Simulation summary

* AlGaTe5 [P1]: HSE06+D3 calculated bandgap 1.12 eV
* SrMo$_{4}$W$_{2}$S$_{8}$ [P$\bar{1}$, #2]: MACE-MPA-0 (machine-learned potential) E$_{f}$ -0.84 eV atom⁻¹